First-principles data

| Compound | System | Method | Remark | ²⁷Al nuclear quadrupole coupling constant (NQCC) [MHz] | Atomic spin population (Voronoi partitioning) [electrons] |
|---|---|---|---|---|---|
| wurtzite AlN | Y on the Al site complexed with a vacant N site, charge -1, spin 1, about Cs symmetry, nucleus: Al with 3 N at 1.90 to 1.95 Å, 2.85 Å from the atom with the most spin | r²SCAN on HSE06 geometries | the ground state is unsure | 5.14 | 0.281 |